DFT results

formula	system	method	remark	log k (base 10, s⁻¹), 700 °C	log k (base 10, s⁻¹), 900 °C	log k (base 10, s⁻¹), 1100 °C
otherwise hydrogen-covered GaN(0001) surface	reaction NH2* + H* → NH3(g) (recombinative desorption) at two neighbouring top atoms (Sc-NH2 and Ga-H), H on three top atoms in four, 1.05 nm² cell	transition-state theory on r²SCAN+rVV10	this method missed its lab check on barriers; the products lie above the transition state; the surface rearranged as it relaxed	2.7	4.7	6.0